r2SCAN gives orthorhombic Au$_{5}$Sc$_{6}$ (space group Immm, no. 71) an energy of formation of -0.7 eV per atom. r²SCAN+rVV10 predicts that monoclinic CuGe$_{2}$P$_{3}$ (space group Cc, no. 9) has an energy of formation of -0.1 eV per atom. r2SCAN predicts that ScTi6Sn4 (space group R-3m) has an energy of formation of -0.5 eV per atom. HSE06+D3 gives hexagonal Br$_{2}$CeO (space group P6$_{3}$/mmc, no. 194) an energy of formation of -2.4 eV per atom.